When the (100) surface of NbPd (C2/m) (9.1 Å film) is calculated with HSE (remark: doubtful: it includes the strain energy of another functional's geometry), the surface energy per unit area is 1.98 J/m^2.

We ran SCAN+rVV10 on the (010) surface plane of SnGeBi2Se5 (Cm) (t_film = 11.6 Å) (remark: doubtful: it includes the strain energy of another functional's geometry) and found that its surface energy per unit area is 0.26 J/m^2.

We ran r2SCAN+SOC on the (110) surface plane of Ba3Zn4Ge2 (C2/m) (t_film = 12.4 Å) (remark: doubtful: it includes the strain energy of another functional's geometry) and found that its surface energy per unit area is 0.79 J/m^2.

We ran GGA-PBEsol on the (100) surface plane of SrAs (Immm) (t_film = 13.7 Å) and found that its surface energy per unit area is 0.67 J/m^2.

We ran LDA on the (110) surface plane of AlSb (P4_2/mnm) (t_film = 13.3 Å) (remark: doubtful: it includes the strain energy of another functional's geometry) and found that its surface energy per unit area is 0.70 J/m^2.

We ran PET-OMat-S (machine-learned potential) on the (100) surface plane of MgZn2S2Se (Imm2) (t_film = 9.7 Å) and found that its surface energy per unit area is 0.39 J/m^2.

We ran HSE on the (001) surface of BaPdGa (P213) (10.2 Å film) (remark: doubtful: it includes the strain energy of another functional's geometry) and found that its surface energy per unit area is 0.69 J/m^2.

When the (100) surface plane of Ba2In3Bi2 (C2/m) (t_film = 5.8 Å) is calculated with GGA-PBEsol, the surface energy per unit area is 0.43 J/m^2.

We ran GGA-PBEsol on the (110) surface plane of ZrTiFe2 (P4/mmm) (t_film = 10.7 Å) and found that its surface energy per unit area is 2.34 J/m^2.

We ran PET-OMAD-S (machine-learned potential) on the (100) surface plane of CaCu2Al2 (P4/nmm) (t_film = 8.3 Å) and found that its surface energy per unit area is 1.09 J/m^2.

We ran r²SCAN on the (010) surface of NaLiZnSe2 (C2/m) (6.1 Å film) and found that its surface energy per unit area is 0.56 J/m^2.

We ran r2SCAN+SOC on the (10-10) surface of La2Cu3Al (P63/mmc) (9.6 Å film) (remark: doubtful: it includes the strain energy of another functional's geometry) and found that its surface energy per unit area is 0.99 J/m^2.

When the (11-20) surface of HfV3C4 (R-3m) (6.0 Å film) is calculated with HSE (remark: doubtful: it includes the strain energy of another functional's geometry), the surface energy per unit area is 3.05 J/m^2.

We ran GGA-PBEsol on the (110) surface plane of MgVO3 (Cmcm) (t_film = 14.0 Å) and found that its surface energy per unit area is 1.19 J/m^2.

When the (110) surface plane of Mn4FePtNi4 (P4mm) (t_film = 6.1 Å) is calculated with GGA-PBEsol, the surface energy per unit area is 2.13 J/m^2.

We ran GGA-PBEsol on the (10-10) surface plane of Pt3B2 (R-3c) (t_film = 3.4 Å) and found that its surface energy per unit area is 1.60 J/m^2.

When the (10-10) surface plane of Ca2Pd6Sb3 (P-62m) (t_film = 19.7 Å) is calculated with PET-OMat-S (machine-learned potential), the surface energy per unit area is 0.53 J/m^2.

We ran GGA-PBEsol on the (100) surface of LaZr2Ga2 (I4/mmm) (4.3 Å film) and found that its surface energy per unit area is 1.52 J/m^2.

When the (11-20) surface of NiCu2Al (R3m) (6.5 Å film) is calculated with GGA-PBEsol, the surface energy per unit area is 1.74 J/m^2.

We ran PBEsol+D3(BJ) on the (100) surface plane of GaAl4N5 (I-4) (t_film = 3.5 Å) (remark: doubtful: it includes the strain energy of another functional's geometry) and found that its surface energy per unit area is 4.18 J/m^2.

We ran HSE on the (110) surface plane of antifluorite Mg2Ge (Fm-3m) (t_film = 13.5 Å) (remark: doubtful: it includes the strain energy of another functional's geometry) and found that its surface energy per unit area is 0.81 J/m^2.

We ran r²SCAN on the (10-10) surface plane of YTaN2 (R-3m) (t_film = 4.6 Å) and found that its surface energy per unit area is 2.19 J/m^2.

When the (100) surface plane of VW2GeSi5 (Fmm2) (t_film = 9.0 Å) is calculated with HISS (remark: doubtful: it includes the strain energy of another functional's geometry), the surface energy per unit area is 2.59 J/m^2.

When the (001) surface plane of AgPbAsS3 (P2_1/c) (t_film = 10.8 Å) is calculated with GGA-PBEsol, the surface energy per unit area is 0.26 J/m^2.